{"formula": "PtSrTeO6(11-20) slab", "sg": "P312", "case": "10.5 Å film", "xc": "LDA", "ionisation energy [eV]": 6.05}
{"formula": "CuBaSF(100) slab", "sg": "P4/nmm", "case": "4.0 Å film", "xc": "r2SCAN", "ionisation energy [eV]": 3.57}
{"formula": "indium gallium aluminum antimonide (In3GaAlSb5)", "sg": "Imm2", "case": "(100) surface, 6.8 Å film", "xc": "vdW-DF3-opt1", "ionisation energy [eV]": 4.76}
{"formula": "indium aluminum telluride (InAlTe3)", "sg": "Cc", "case": "(010) surface, 19.3 Å film", "xc": "HSE06", "ionisation energy [eV]": 5.49}
{"formula": "Cu2ZrSSeTe", "sg": "C2/m", "case": "(001) surface, 21.1 Å film", "xc": "PBEsol", "ionisation energy [eV]": 4.17}
{"formula": "GaIn3Se3S", "sg": "Pmc2_1", "case": "nanosheet, 1 layer", "xc": "r2SCAN+D3(BJ)", "remark": "doubtful", "ionisation energy [eV]": 6.31}
{"formula": "Cd4MgSeTe4(010) slab", "sg": "Cm", "case": "9.1 Å film", "xc": "PBEsol", "ionisation energy [eV]": 5.49}
{"formula": "indium tin bromide (InSnBr3)", "sg": "R-3", "case": "(10-11) surface, 12.8 Å film", "xc": "r2SCAN", "ionisation energy [eV]": 5.46}
{"formula": "CuCdAlTe3", "sg": "Cm", "case": "(010) surface, 6.5 Å film", "xc": "r2SCAN", "ionisation energy [eV]": 5.09}
{"formula": "GaIn2As2Sb(100) slab", "sg": "I-4m2", "case": "6.4 Å film", "xc": "PBEsol", "ionisation energy [eV]": 4.54}
{"formula": "HgAg2SI2(100) slab", "sg": "Cmc2_1", "case": "6.8 Å film", "xc": "HSE06", "ionisation energy [eV]": 6.52}
{"formula": "yttrium silver selenide (YAgSe2)", "sg": "P2_12_12_1", "case": "(001) surface, 13.6 Å film", "xc": "HSE03", "ionisation energy [eV]": 6.34}
{"formula": "K2S2O5(010) slab", "sg": "P2_1/m", "case": "12.3 Å film", "xc": "r2SCAN+rVV10", "ionisation energy [eV]": 5.85}
{"formula": "ordered CdS0.5Te0.5(11-20) slab", "sg": "R3m", "case": "6.5 Å film", "xc": "HSE06", "ionisation energy [eV]": 6.04}
{"formula": "yttrium indium selenide (YInSe3)", "sg": "R3m", "case": "nanosheet, 1 layer", "xc": "rVV10", "remark": "doubtful", "ionisation energy [eV]": 5.05}
{"formula": "strontium copper bismuth selenide (SrCuBiSe3)", "sg": "P2_1/m", "case": "(010) surface, 8.2 Å film", "xc": "BEEF-vdW", "ionisation energy [eV]": 4.75}
{"formula": "strontium calcium mercury phosphide (SrCaHgP2)", "sg": "Cmc2_1", "case": "(110) surface, 12.3 Å film", "xc": "vdW-DF3-opt1", "ionisation energy [eV]": 3.32}
{"formula": "Ca4AlSn3 intermetallic", "sg": "I4/mcm", "case": "(101) surface, 10.6 Å film", "xc": "PBEsol", "ionisation energy [eV]": 3.36}
{"formula": "HgNaPS4(100) slab", "sg": "I-4", "case": "15.9 Å film", "xc": "r2SCAN", "remark": "doubtful: the cells may differ in a second way, such as a distortion that only some of them made, so their differences needn't come from the stated change", "ionisation energy [eV]": 5.80}
{"formula": "strontium hafnium lead oxide (Sr2HfPbO6)", "sg": "P2_1/c", "case": "(010) surface, 11.8 Å film", "xc": "r2SCAN", "ionisation energy [eV]": 6.31}
{"formula": "rubidium beryllium phosphide (Rb4BeP2)", "case": "(11-20) thin film, about 9 Å thick (on the ordered crystal's own axes), with Mg for the outermost Be", "xc": "r2SCAN", "ionisation energy [eV]": 2.79}
{"formula": "GeP", "case": "nanosheet", "xc": "PBEsol", "ionisation energy [eV]": 5.82}
{"formula": "LiH2N", "case": "Ni substitutional on Li in a sheet, 8.33% Ni", "xc": "r2SCAN", "remark": "doubtful", "ionisation energy [eV]": 3.90}
{"formula": "Pb6Se5Te(10-10) slab", "sg": "P-3m1", "case": "11.3 Å film", "xc": "rSCAN", "ionisation energy [eV]": 5.06}